Calculated properties

formula; space group; case; functional; volume per atom [A^3/atom]
ordered Sn0.25Ge0.625Si0.125; P3m1; -3% uniaxial strain along [0001]; AM05; 25